Calculated properties

When ZrSe$_{2}$Br$_{2}$ in C2/m is calculated with vdW-DF, the calculated maximum bandgap in the neighbourhood of the Fermi energy is 1.196 eV and the calculated energy of the lowest unoccupied state relative to the highest occupied state is 1.196 eV.
We ran PBEsol on a neutral copper vacancy in AgCuAl$_{3}$ in I4mm (45-atom simulation cell) (remark: doubtful) and found that its density of states within about 0.4 eV of the Fermi energy is 0.341 states/eV per atom.
We ran r2SCAN+rVV10 on a free-standing 2D crystal of BeTlSbCl$_{6}$ in P3 (1L) and found that its ΔH$_{f}$ is -1.2 eV per atom.
We ran PBEsol on HfPd$_{3}$ in Pm$\bar{3}$m (remark: doubtful) and found that its density of states within about 0.4 eV of the Fermi energy is 0.565 states/eV per atom.
When GaNaTe2 in I-42d, No. 122 is calculated with r2SCAN0, the calculated E$_{gap}$ is 3.3 eV.
We ran MACE-MPA-0 (machine-learned potential) on the (1 1 0) surface of MgNi$_{2}$Sb in Fm$\bar{3}$m (8.6-Å-thick slab) and found that its γ$_{surf}$ is 0.7 J/m^2.
When Mg2HfZrRh2Ga2 in P-4m2 is calculated with MS0, the cell volume per atom is 17 Å3/atom.
When Zn$_{2}$C$_{2}$P$_{3}$N in Cc is calculated with PET-OMAD-S (machine-learned potential), the Hill shear modulus is 13.37 GPa, the Hill Young's modulus E$_{H}$ is 34.98 GPa, the highest Γ-point phonon frequency of the simulation cell is 1854 1/cm, the mixing energy relative to ZnCN$_{2}$ and ZnCP$_{2}$ in the I$\bar{4}$2d structure is 16.35 meV per atom, the Poisson's ratio ν$_{H}$ in the Hill approximation is 0.308 and the polycrystalline longitudinal sound velocity is 4.212 km s⁻¹.
We ran MACE-MPA-0 (machine-learned potential) on Y$_{2}$SiSe in I4$_{1}$/amd and found that its bulk modulus B$_{0}$ is 67 GPa.
When a neutral palladium-on-iron antisite defect in Fe$_{4}$Pt$_{3}$Pd in P4/mmm (32-atom simulation cell) is calculated with r2SCAN+rVV10, the density of states within about 0.4 eV of the Fermi energy is 0.615 states/eV per atom, the spin polarisation near the Fermi level is -55.07 %, the net spin magnetic moment per cell is 54.37 Bohr magnetons and the maximum spin magnetic moment on a single atom is 3.364 Bohr magnetons.
When copper at the zinc position (site 2 of 7) in MgZn$_{7}$S$_{4}$Se$_{4}$ in P1 (1 out of 14) is calculated with PBEsol (remark: doubtful), the net spin magnetic moment per cell is 0.221 Bohr magnetons and the maximum spin magnetic moment on a single atom is 0.067 Bohr magnetons.
We ran r2SCAN on hafnium at the titanium position in L12 TiIr$_{3}$ (1 out of 8) and found that its a-axis length is 3.863 Å, its mean dopant-site bond length (CN = 12) is 2.769 Å and its ΔV/V (per-atom volumes) is 0.943 %.
We ran PBEsol on Tl$_{2}$LiMnH$_{6}$ in P$\bar{3}$m1 and found that its density of states within about 0.4 eV of the Fermi energy is 0.235 states/eV per atom, its spin polarisation near the Fermi level is -97.37 %, its Hill shear modulus is 9.45 GPa, its Hill Young's modulus E$_{H}$ is 24.64 GPa, its elastic constant C$_{11}$ is 33.27 GPa and its elastic constant C$_{12}$ is 9.87 GPa.
We ran r2SCAN on CoNi$_{4}$Cu in P4/mmm and found that its elastic constant C$_{13}$ is 165.6 GPa, its elastic constant C$_{33}$ is 281.4 GPa, its elastic constant C$_{44}$ is 132.5 GPa, its maximum spin magnetic moment on a single atom is 1.967 Bohr magnetons, its Poisson's ratio ν$_{H}$ in the Hill approximation is 0.313 and its polycrystalline longitudinal sound velocity is 5.955 km s⁻¹.
We ran PBEsol on YMn2Ge2 in I4/mmm and found that its net spin moment is 0.8 μB per atom.
We ran HSE06+D3(BJ) on bromine at the selenium position (site 2 of 5) in Ga$_{7}$AlTe$_{3}$Se$_{5}$ in P3m1 (1 out of 15) and found that its maximum spin magnetic moment on a single atom is 0.043 Bohr magnetons.
When the (1 0 0) surface of RhCu$_{2}$In in I$\bar{4}$m2 (7.8-Å-thick slab) is calculated with HSE06 (remark: doubtful), the density of states within about 0.2 eV of the Fermi energy is 0.394 states/eV per atom.
When the (1 1 0) surface of PdAuAgCu in P4mm (6.1-Å-thick slab) is calculated with LDA (remark: doubtful), the density of states within about 0.2 eV of the Fermi energy is 0.320 states/eV per atom.
When AgIn$_{3}$Sn$_{2}$S$_{8}$ in R3m is calculated with LDA, the density of states within about 0.4 eV of the Fermi energy is 0.106 states/eV per atom.
We ran r2SCAN+SOC on the (1 0 0) surface of ScHf$_{2}$Si$_{2}$ in P4/mbm (7.0-Å-thick slab) and found that its work function φ is 3.7 eV.
We ran PBEsol on phosphorus at the sulfur position (site 1 of 3) in Ba$_{2}$CdS$_{3}$ in Pnma (1 out of 24) and found that its net spin magnetic moment per cell is 1 Bohr magnetons and its maximum spin magnetic moment on a single atom is 0.435 Bohr magnetons.
When a sheet of PtTeSe4 in C2/m (3 layers) is calculated with HSE06+D3(BJ), the VBM depth below vacuum is 5.4 eV.
When Al$_{2}$PAs in R$\bar{3}$m is calculated with PET-OMAD-S (machine-learned potential), the cell volume per atom is 17 Å3/atom.
We ran HSE06 on FrAgSnCl$_{2}$F$_{4}$ in C2 and found that its D$_{calc}$ is 4.123 g/cm³, its average nearest-neighbour interatomic distance is 2.272 Å, its cell length b is 10.70 Å, its c is 6.798 Å, its lattice parameter β (conventional cell) is 99.49 ° and its mean nearest-neighbour (NN) separation for fluorine is 1.973 Å.